DFT results

N on S's site next to a vacancy of S in 2H-WS2 (P63/mmc) (2H polytype, at the measured lattice, charge -1, atom: S with 3 W at 2.37 to 2.39 Å, 3.2 Å from the defect) was studied in r2SCAN ΔSCF (remark: such values missed their lab check, which had only other elements), where its EB(S 2p) − EB(S 2p, perfect crystal) equals -0.56 eV, its initial-state term of ΔEB(S 2p) (defective minus perfect crystal) equals -0.59 eV and its final-state relaxation contribution to the S 2p BE shift from the perfect-lattice value equals 0.03 eV.